Simulation summary

crystal  symmetry  case  method  remark  result
tetragonal KLaZr2O6  No. 121  -  r²SCAN  -  hole eff. mass (directional harmonic avg.) 1.354 mₑ
orthorhombic BeHg2S3  No. 36  -  PBEsol  -  effective mass of electrons 0.13 mₑ
tetragonal Ag3Te  No. 139  -  r²SCAN  -  volume 20.8 Å^3/atom
monoclinic Sn3Pt2S10  No. 12  -  rVV10  doubtful  effective mass of electrons 0.63 mₑ
monoclinic ordered In0.2Al0.8P  No. 8  magnesium on the indium site, sublattice concentration 1/5  r²SCAN+SOC  doubtful: it includes the strain energy of another functional's geometry  substitution energy E_sub 0.49 eV
MnFe2Ge3  Cmmm  In substituting for Ge (site 2 of 2), 1 in 18  PBEsol  -  substitution energy E_sub 0.93 eV
orthorhombic Ti5Ge3  No. 69  neutral vacancy on the germanium sublattice (9-fold site), 32-atom supercell  LDA  -  density of states within about 0.4 eV of the Fermi energy 1.139 states/eV per atom
Sc2In3  P4/m  (100) surface, 10.6 Å film  HISS  doubtful: it includes the strain energy of another functional's geometry  surface energy per unit area 1.09 J m-2
BiSeBr  P3m1  sheet, 4 layers  LDA  doubtful  EA 4.68 eV
CaMgSi  P4/nmm  -  HSE06  -  cell parameter a 4.378 angstrom; unit-cell edge length c 7.301 angstrom; calculated density 2.194 g cm⁻³; mean nearest-neighbour distance 2.873 angstrom; average distance d_avg from Si to the 9 nearest atoms 2.997 angstrom
monoclinic Pb4SnS4Se  No. 8  (010) surface plane, d_slab = 4.2 Å  HSE03  -  ionization potential 5.04 eV
inverse Heusler Mn2CoSb  -  (110) surface plane, d_slab = 6.3 Å  vdW-DF-cx  doubtful  total magnetic moment per atom 1.34 μB/atom
tetragonal ZrTaV2Ge2  No. 99  hafnium on the zirconium site, sublattice concentration 1/4  rev-vdW-DF2  doubtful: it includes the strain energy of another functional's geometry  substitution energy E_sub 0.13 eV
rhombohedral ordered Ga0.8Al0.2P0.2Sb0.8  No. 160  (11-20) surface plane, d_slab = 6.4 Å  r²SCAN  -  surface energy per unit area 0.59 J m-2
hexagonal ScGaAl  No. 187  tantalum on the scandium site, sublattice concentration 1/12  PBEsol  -  density of states within about 0.4 eV of the Fermi energy 0.363 states/eV per atom
scheelite-type lutetium orthovanadate  -  strontium on the lutetium site, sublattice concentration 1/4  HSE06  doubtful: it includes the strain energy of another functional's geometry  substitution energy E_sub 4.82 eV